According to PBE0-D3(BJ)//ωB97X-D3(BJ), the electron-attachment-induced cleavage of vapor-phase H2NO into neutral NH2 and the atomic oxygen anion (remark: not checked against measurements) has a thermochemical reaction threshold ΔE(0 K) of 2.59 eV. According to PBE0-D3(BJ)//ωB97X-D3(BJ), the gas-phase DI process e⁻ + MnH(CO) → 2e⁻ + MnH⁺ + CO (remark: not checked against measurements) has a thermochemical reaction threshold ΔE(0 K) of 7.90 eV. According to ωB97M-V//ωB97X-D3(BJ), the gas-phase dissociative ionization e⁻ + TaCl4(dmae) → TaCl4⁺ + dmae + 2 e⁻ (dmae: 2-dimethylaminoethoxo) (remark: not checked against measurements) has a thermochemical reaction threshold ΔE(0 K) of 12.15 eV. At the r²SCAN-D4//ωB97X-D3(BJ) level, the gas-phase ion-pair dissociation e⁻ + GaF2I → GaF2⁺ + I⁻ + e⁻ (remark: not checked against measurements) shows a thermochemical reaction threshold ΔE(0 K) of 9.28 eV.